[r2SCAN+rVV10] isolated slab with 8 metal-atom layers built from bulk ferroelectric Pca21 Hf₀.₅Zr₀.₅O₂ in the (011) orientation, polar axis c, Hf and Zr in alternate planes, with 1 × (O added as a peroxide) on each face per 37 Å² cell, faces named by its polarization as cut (remark: not checked against measurements; the film left that phase as it relaxed, and what it became depends on the search): effective coordination number CN_eff for cation plane 1, starting from the surface with positive polarization charge = 5.8, effective coordination number CN_eff for cation plane 2, starting from the surface with positive polarization charge = 6.9, effective coordination number CN_eff for cation plane 3, starting from the surface with positive polarization charge = 6.2, effective coordination number CN_eff for cation plane 4, starting from the surface with positive polarization charge = 6.4, effective coordination number CN_eff for cation plane 5, starting from the surface with positive polarization charge = 6.4, effective coordination number CN_eff for cation plane 6, starting from the surface with positive polarization charge = 6.2
[r2SCAN+rVV10] a free-standing (0001) film of 6 cation layers cut from wurtzite (P63mc) ZnO, bare (remark: not checked against measurements; the relaxation didn't fully converge; it may have no barrier to the lower form; only metastable): effective coordination number CN_eff for cation plane 1, starting from the surface with positive polarization charge = 3.0, effective coordination number CN_eff for cation plane 2, starting from the surface with positive polarization charge = 3.5, effective coordination number CN_eff for cation plane 3, starting from the surface with positive polarization charge = 3.6, effective coordination number CN_eff for cation plane 4, starting from the surface with positive polarization charge = 3.7, effective coordination number CN_eff for cation plane 5, starting from the surface with positive polarization charge = 3.7, effective coordination number CN_eff for cation plane 6, starting from the surface with positive polarization charge = 3.5